{"formula": "amorphous In-Zn mixed oxide with a molar In-to-Zn ratio of 2:1", "case": "Zn atom (bonded to 4 O at 1.95 to 2.14 Å), melt-quench model no. 7, without defects", "xc": "r2SCAN meta-GGA", "remark": "such values missed their lab check; a learned potential made the glass", "quadrupole coupling C_Q of ⁶⁷Zn [MHz]": 32.9, "field-gradient asymmetry η": 0.57}
{"formula": "amorphous In-Ga mixed oxide with a molar In-to-Ga ratio of 1:1", "case": "Ga atom (bonded to 4 O; 2.97 Å from the defect) at interstitial H (charge +1; as a hydroxyl; nearest metals In at 2.7 Å, In at 2.7 Å, In at 2.8 Å, Ga at 3.0 Å and Ga at 3.4 Å)", "xc": "LAK on r2SCAN geometries", "remark": "such values missed their lab check; a learned potential made the glass", "quadrupole coupling C_Q of ⁷¹Ga [MHz]": 17.4}
{"formula": "N substituting for Si near the interface between SiO2 and Si(001)", "case": "2.9 Å from interface 2 into the Si, bonded to 4 Si atoms", "xc": "HSE06 hybrid DFT", "remark": "one site in one model; this method missed its lab check", "vertical level above valence band of Si (charge 0 to -1) [eV]": 1.12, "relaxation energy after the vertical transition (charge 0 to -1) [eV]": 0.26, "vertical level above valence band of Si (charge -1 to 0) [eV]": 0.54, "relaxation energy after the vertical transition (charge -1 to 0) [eV]": 0.32, "mass-weighted displacement ΔQ between the charge states (0/-1) [amu^½ Å]": 2.3}
{"formula": "hexagonal V2AlC (vanadium aluminium carbide)", "sg": "P6_3/mmc", "case": "Sc diffusing by the vacancy mechanism, substituting for Al, as a complex with a vacant Al site", "xc": "optB86b-vdW on r2SCAN geometries", "remark": "not checked against measurements; an upper bound; activation energies built on it missed their lab check", "migration barrier (within the (001) plane) [eV]": 0.85, "top of the highest hop in which the guest moves (above the lowest guest-vacancy pair) [eV]": 0.71}
{"formula": "cubic Y2O3", "sg": "Ia-3", "case": "F on O's site next to N on O's site, charge +1, spin 1/2, about C1 symmetry, nucleus: N with 4 Y at 2.31 to 2.48 Å, part of the defect and with the most spin", "xc": "HSE06 hybrid DFT", "isotropic ¹⁴N hyperfine coupling a [MHz]": 13.2, "axial ¹⁴N hyperfine coupling b (A∥ = a + 2b) [MHz]": 35.9, "quadrupole coupling eQVzz/h of ¹⁴N [MHz]": 6.49, "field-gradient asymmetry η": 0.11, "net spin on the atom (in its Voronoi cell) [electrons]": 0.864, "net s spin on the atom (in its PAW sphere) [electrons]": 0.015}
{"formula": "ordered Hf0.5Zr0.5O2", "sg": "Pc", "case": "Sc–Sc complex (Sc_Hf–Sc_Hf), polar orthorhombic phase, Hf and Zr in alternate (001) planes, charge -1, spin 1/2, about C1 symmetry, nucleus: Zr with 7 O at 2.04 to 2.25 Å, 2.25 Å from the atom with the most spin", "xc": "DD-PBE0 on HSE06 geometries", "remark": "this charge is never the stable one", "quadrupole coupling eQVzz/h of ⁹¹Zr [MHz]": -32.2, "net spin on the atom (in its Voronoi cell) [electrons]": -0.010}
{"formula": "yttrium-doped AlN, hexagonal BN-like polymorph with planarity enforced, 33.3% cation-site doping", "case": "in-plane cell vectors of the wurtzite phase's (0001) plane scaled by +1% biaxial strain, one special quasi-random Al32Y16N48 cell", "xc": "r2SCAN+rVV10", "remark": "not checked against measurements", "energy relative to the wurtzite film [meV per formula unit]": 283.6}
{"formula": "alpha-aluminum(III) oxide", "sg": "R-3c", "case": "Ga–La complex (Ga_Al–La_Al), charge -1, spin 1/2, about C1 symmetry, nucleus: Ga with 5 O at 1.98 to 2.26 Å, part of the defect and with the most spin", "xc": "r2SCAN on HSE06 geometries", "remark": "this charge is never the stable one; the isotropic part lacks core polarization; in a test radical the isotropic part was over 25% off the all-electron value", "isotropic ⁶⁹Ga hyperfine coupling a [MHz]": 8507, "axial ⁶⁹Ga hyperfine coupling b (A∥ = a + 2b) [MHz]": 11.2}